DFT results

Crystal; Space group; System; Theory; Remark; Surface energy [J/m2]
CsAu2P; Cmcm; (010) surface, 21.6 Å film; hybrid DFT (HSE06); -; 0.15
GaCu4Pd7(10-10) surface; P-3m1; 7.3 Å film; r²SCAN+rVV10; -; 1.93
Hg3SSe2(010) surface; Cc; 12.8 Å film; HSEsol; doubtful: it includes the strain energy of another functional's geometry; 0.22
ScKSe2(11-20) surface; P-3m1; 13.7 Å film; hybrid DFT (HSE06); -; 0.50
BaHAt(100) surface; P4/nmm; 7.1 Å film; DFT (r2SCAN); -; 0.37
W8Ti(110) surface; I4/mmm; 6.7 Å film; DFT (r2SCAN); -; 3.56
Ga4La9(101) surface; I4/m; 14.0 Å film; MACE-MPA-0 (machine-learned potential); -; 0.75
Zn3PdY3Si2(10-10) surface; P-62m; 17.6 Å film; DFT (r2SCAN); -; 1.48
Ca3Bi2Sb; P63/mcm; (10-10) surface, 21.5 Å film; r²SCAN+SOC; doubtful: it includes the strain energy of another functional's geometry; 0.59
LaMg2As2(11-20) surface; P-3m1; 10.9 Å film; r²SCAN+SOC; doubtful: it includes the strain energy of another functional's geometry; 0.94
CuCa2Ge2(010) surface; C2/m; 8.6 Å film; PET-OMAD-S (machine-learned potential); -; 0.99
MgGa; P-6m2; (11-20) surface, 7.9 Å film; DFT (PBEsol); -; 0.73
SrPtGa; P-6m2; (11-20) surface, 8.6 Å film; DFT (r2SCAN); -; 0.90
ordered Hf0.5Ti0.5As0.5P0.5(11-20) surface; P-3m1; 3.6 Å film; DFT (r2SCAN); doubtful; 1.23
Ga2InAs3(110) surface; C2221; 16.5 Å film; r²SCAN+SOC; doubtful: it includes the strain energy of another functional's geometry; 0.92
SrLaTeSe; R3m; (11-20) surface, 6.6 Å film; DFT (r2SCAN); -; 0.76